Simulation summary

Fe2Ge (space group I4/mmm) by DFT (PBEsol) → single-crystal elastic constant C12 124.2 GPa, single-crystal elastic constant C13 141.5 GPa, single-crystal elastic constant C33 284.1 GPa, single-crystal elastic constant C44 68.89 GPa, maximum spin magnetic moment on a single atom 2.245 μ_B, Poisson's ratio from the Hill-averaged bulk and shear moduli 0.354
monoclinic AuLa2Si2 (space group C2/m, no. 12) by WC → V/N 23.7 A^3/atom
Bi2Sb4SeTe8 (space group Cm), sheet, 1 layer by HSEsol → calculated lowest direct band-gap energy E_dir 1.297 eV
SrS2O (space group Aea2) by MS1 → electron effective mass 1.01 m0
Ca3STe2 (space group P63/mmc) by PET-OMat-S (machine-learned potential) → single-crystal elastic constant C44 19.88 GPa, Poisson's ratio from the Hill-averaged bulk and shear moduli 0.275, longitudinal sound speed in the polycrystalline material 4.297 km s⁻¹, vt (polycrystal) 2.394 km s⁻¹, Debye temperature ΘD from the average sound velocity 256.4 K
rocksalt CrN(0 0 1) surface, 18.2 Å thick film by DFT (PBEsol) (remark: not the ground state; doubtful: the cell isn't fully relaxed) → electron work function 4.11 eV
La2Mg6Ge3, (10-10)-cut slab, thickness ≈ 7 Å, indices referred to the ordered cell by v2-sregTM → calculated band gap Eg 0.00 eV
tetragonal Cu2PdTi2(1 1 0) surface (space group P4/nmm, no. 129), 9.0 Å thick film by r²SCAN+SOC → DOS near EF (about ±0.2 eV) 0.649 states/eV per atom
rhombohedral Al2Ga3In2P7 (space group R3m, no. 160) by PET-OMat-S (machine-learned potential) → single-crystal elastic constant C44 36.66 GPa, Poisson's ratio from the Hill-averaged bulk and shear moduli 0.258, empirically estimated Vickers hardness 6.255 GPa
β-AlAgO2, point defect Ca_Ag, substitution level 1/8 by hybrid DFT (HSE06) → substitution energy -4.23 eV
hexagonal perovskite CoRbCl3(11-20) surface (space group P63/mmc, no. 194), 13.8 Å thick film by hybrid DFT (HSE06) (remark: doubtful: the cell's symmetry or starting geometry may have kept it from a lower structure) → electron affinity χ 3.35 eV
VAu3 (space group Pmmn), W substituting for V, 1 in 8 by DFT (LDA) (remark: doubtful: it includes the strain energy of another functional's geometry) → substitution energy 1.58 eV
orthorhombic MnSbS2Cl(0 1 0) surface (space group Pnma, no. 62), 3.8 Å thick film by sX-LDA (remark: not the ground state) → electron affinity χ 4.04 eV
orthorhombic Pt2Ta (space group Immm, no. 71), point defect V_Ta×, tantalum-rich, 27 atoms/cell by PET-MAD-S 1.6 (machine-learned potential) → E_form 3.36 eV
LaIr2Al3 (space group P6/mmm), Sr substituting for La, 1 in 6 by MACE-MPA-0 (machine-learned potential) → substitution energy 1.24 eV
RhAgCu5Al (space group Pmm2) by DFT (PBEsol) → unit cell dimension a 4.261 angstrom, lattice constant b 5.356 angstrom, length of lattice vector c 4.468 angstrom, ρ_calc 9.045 g/cm³, average distance from each atom to its closest neighbor 2.553 angstrom, average distance between Al and its 12 nearest neighbours 2.602 angstrom
orthorhombic Au3Sc(1 0 0) surface (space group Pmmn, no. 59), 4.8 Å thick film by PET-OMat-S (machine-learned potential) → γ_surf 0.84 J/m2
orthorhombic Cr13Mo3 (space group Amm2, no. 38) by DFT (PBEsol) → DOS near EF (about ±0.4 eV) 0.842 states/eV per atom
rhombohedral Al2Ga4N3P3 (space group R3, no. 146) by SevenNet-l3i5 (machine-learned potential) → E_form -0.38 eV per atom
tetragonal Pd3IrSc2Si4 (space group P-4m2, no. 115), point defect V_Si× (site 2 of 3), periodic cell with 40 atoms by DFT (r2SCAN) → mean outward relaxation of the nearest neighbours around the defect -0.050 angstrom, maximum host-atom displacement 0.122 angstrom
CaIn2Ge2 (space group P-3m1), (11-20) surface, 4.4 Å film by hybrid DFT (HSE06) → calculated lowest direct band-gap energy E_dir 0.740 eV
HfZrN (space group P2/m) by hybrid DFT (HSE06) → DOS near EF (about ±0.4 eV) 0.505 states/eV per atom, enthalpy of mixing ΔH_mix from the P-3m1 end members Hf2N and Zr2N -1.899 meV per atom
Sr2Fe2OSe2F2 (space group I4/mmm) by hybrid DFT (HSE06) → DOS near EF (about ±0.4 eV) 0.000 states/eV per atom, maximum spin magnetic moment on a single atom 3.490 μ_B
tetragonal Ti5Se4(1 0 1) surface (space group I4/m, no. 87), 9.7 Å thick film by hybrid DFT (HSE06) → electron work function 3.40 eV